{"compound": "LiAgGa2Te4", "space_group": "I-42m, #121", "method": "r2SCAN+rVV10", "incompressibility [GPa]": 40}